First-principles data

Task: estimate the r2SCAN + SOC result for n-type conduction in InGaTeO₆ (No. 163).
Answer: maximum power factor divided by relaxation time at room temperature 2.1 ×10¹⁰ W/(m K² s), maximum power factor divided by relaxation time at 600 K 5.7 ×10¹⁰ W/(m K² s) and maximum power factor divided by relaxation time at 900 K 10 ×10¹⁰ W/(m K² s)

Task: estimate the r2SCAN + SOC result for holes in BaCuGaF6 (C2) (remark: The holes are so heavy that they may hop rather than move in bands, which the calculation assumes).
Answer: maximum power factor divided by relaxation time at room temperature 5.4 ×10¹⁰ W/(m K² s), maximum power factor divided by relaxation time at 600 K 3.9 ×10¹⁰ W/(m K² s) and maximum power factor divided by relaxation time at 900 K 2.9 ×10¹⁰ W/(m K² s)

Task: estimate the HSE06 + SOC result for n-type conduction in Ca₂MgMoO₆ (No. 14).
Answer: maximum power factor divided by relaxation time at room temperature 15 ×10¹⁰ W/(m K² s), maximum power factor divided by relaxation time at 600 K 29 ×10¹⁰ W/(m K² s) and maximum power factor divided by relaxation time at 900 K 33 ×10¹⁰ W/(m K² s)

Task: estimate the r2SCAN + SOC result for holes in AgScHfS₄ (No. 74) (remark: The undoped crystal's own electrons and holes change the coefficient by 10 μV/K or more up to 10¹⁸ per cm³ at 900 K, and the second set's often at heavier doping and lower temperature too. Those values hang on the gap, and on giving electrons and holes the same relaxation time. r2SCAN usually makes a gap too narrow. HSE06 gives these bands a gap of 1.55 eV).
Answer: maximum power factor divided by relaxation time at room temperature 11 ×10¹⁰ W/(m K² s), maximum power factor divided by relaxation time at 600 K 34 ×10¹⁰ W/(m K² s) and maximum power factor divided by relaxation time at 900 K 55 ×10¹⁰ W/(m K² s)

Q: What does r2SCAN + SOC give for n-type conduction in 1T-zirconium disulphide (No. 164) (remark: The undoped crystal's own electrons and holes change the coefficient by 10 μV/K or more up to 10¹⁸ per cm³ at 900 K, and the second set's often at heavier doping and lower temperature too. Those values hang on the gap, and on giving electrons and holes the same relaxation time. r2SCAN usually makes a gap too narrow. HSE06 gives these bands a gap of 1.66 eV)?
A: The maximum power factor divided by relaxation time at room temperature is 23 ×10¹⁰ W/(m K² s), the maximum power factor divided by relaxation time at 600 K is 66 ×10¹⁰ W/(m K² s) and the maximum power factor divided by relaxation time at 900 K is 110 ×10¹⁰ W/(m K² s).

Q: What does r2SCAN + SOC give for electrons in IrSb3 (Im-3) (remark: The undoped crystal's own electrons and holes change the coefficient by 10 μV/K or more up to 10¹⁸ per cm³ at 600 K and up to 10¹⁹ at 900 K, and the second set's often at heavier doping and lower temperature too. Those values, of which some even have their sign reversed, hang on the gap, and on giving electrons and holes the same relaxation time. HSE06 gives these bands a gap of 0.70 eV)?
A: The (S²σ/τ)_max at room temperature subject to abs(S) ≥ 100 μV/K is 4.9 ×10¹⁰ W/(m K² s).

Q: What does HSE06 + SOC give for holes in ordered Mg₀.₂Cd₀.₈S (No. 160)?
A: The maximum power factor divided by relaxation time at room temperature is 6.1 ×10¹⁰ W/(m K² s), the maximum power factor divided by relaxation time at 600 K is 21 ×10¹⁰ W/(m K² s) and the maximum power factor divided by relaxation time at 900 K is 40 ×10¹⁰ W/(m K² s).

Task: estimate the r2SCAN + SOC result for n-type conduction in BiCuO₂ (No. 11) (remark: The undoped crystal's own electrons and holes change the coefficient by 10 μV/K or more up to 10¹⁸ per cm³ at 900 K, and the second set's often at heavier doping and lower temperature too. Those values hang on the gap, and on giving electrons and holes the same relaxation time. r2SCAN usually makes a gap too narrow. HSE06 gives these bands a gap of 1.75 eV).
Answer: maximum power factor divided by relaxation time at room temperature 4.3 ×10¹⁰ W/(m K² s), maximum power factor divided by relaxation time at 600 K 15 ×10¹⁰ W/(m K² s) and maximum power factor divided by relaxation time at 900 K 29 ×10¹⁰ W/(m K² s)

Q: What does HSE06 + SOC give for electrons in AuAlTe2 (Pccm)?
A: The maximum power factor divided by relaxation time at room temperature is 2.4 ×10¹⁰ W/(m K² s), the maximum power factor divided by relaxation time at 600 K is 6.7 ×10¹⁰ W/(m K² s) and the maximum power factor divided by relaxation time at 900 K is 14 ×10¹⁰ W/(m K² s).

Q: What does r2SCAN + SOC give for electrons in La2P3N7 (C2/c)?
A: The maximum power factor divided by relaxation time at room temperature is 9.1 ×10¹⁰ W/(m K² s), the maximum power factor divided by relaxation time at 600 K is 18 ×10¹⁰ W/(m K² s) and the maximum power factor divided by relaxation time at 900 K is 22 ×10¹⁰ W/(m K² s).

Q: What does HSE06 + SOC give for holes in layered perovskite Li₂SrTa₂O₇ (No. 139)?
A: The maximum power factor divided by relaxation time at room temperature is 15 ×10¹⁰ W/(m K² s), the maximum power factor divided by relaxation time at 600 K is 35 ×10¹⁰ W/(m K² s) and the maximum power factor divided by relaxation time at 900 K is 50 ×10¹⁰ W/(m K² s).

Task: estimate the r2SCAN + SOC result for electrons in La2N2Se (C2/c) (remark: The undoped crystal's own electrons and holes change the coefficient by 10 μV/K or more up to 10¹⁹ per cm³ at 900 K, and the second set's often at heavier doping and lower temperature too. Those values hang on the gap, and on giving electrons and holes the same relaxation time. r2SCAN usually makes a gap too narrow. HSE06 gives these bands a gap of 1.28 eV).
Answer: (S²σ/τ)_max at room temperature subject to abs(S) ≥ 100 μV/K 21 ×10¹⁰ W/(m K² s)

Q: What does r2SCAN + SOC give for holes in Sr₂Bi₂O₂Se₃ (No. 12) (remark: The undoped crystal's own electrons and holes change the coefficient by 10 μV/K or more up to 10¹⁸ per cm³ at 900 K, and the second set's often at heavier doping and lower temperature too. Those values hang on the gap, and on giving electrons and holes the same relaxation time. r2SCAN usually makes a gap too narrow. HSE06 gives these bands a gap of 1.25 eV)?
A: The maximum power factor divided by relaxation time at room temperature is 8.6 ×10¹⁰ W/(m K² s), the maximum power factor divided by relaxation time at 600 K is 26 ×10¹⁰ W/(m K² s) and the maximum power factor divided by relaxation time at 900 K is 44 ×10¹⁰ W/(m K² s).

Task: estimate the r2SCAN + SOC result for n-type conduction in InSiP₃ (No. 62) (remark: The undoped crystal's own electrons and holes change the coefficient by 10 μV/K or more up to 10¹⁸ per cm³ at 300 K, up to 10¹⁹ at 600 K and up to 10²⁰ at 900 K, and the second set's often at heavier doping and lower temperature too. Those values hang on the gap, and on giving electrons and holes the same relaxation time. r2SCAN usually makes a gap too narrow. HSE06 gives these bands a gap of 0.50 eV).
Answer: maximum power factor divided by relaxation time at room temperature 10 ×10¹⁰ W/(m K² s), maximum power factor divided by relaxation time at 600 K 31 ×10¹⁰ W/(m K² s) and maximum power factor divided by relaxation time at 900 K 50 ×10¹⁰ W/(m K² s)

Q: What does HSE06 + SOC give for holes in ordered Sc₂Se₂.₅S₀.₅ (No. 12)?
A: The maximum power factor divided by relaxation time at room temperature is 5.2 ×10¹⁰ W/(m K² s), the maximum power factor divided by relaxation time at 600 K is 15 ×10¹⁰ W/(m K² s) and the maximum power factor divided by relaxation time at 900 K is 25 ×10¹⁰ W/(m K² s).

Task: estimate the HSE06 + SOC result for electrons in Cu2ZnSiSe4 (I-4).
Answer: maximum power factor divided by relaxation time at room temperature 3.4 ×10¹⁰ W/(m K² s), maximum power factor divided by relaxation time at 600 K 12 ×10¹⁰ W/(m K² s) and maximum power factor divided by relaxation time at 900 K 24 ×10¹⁰ W/(m K² s)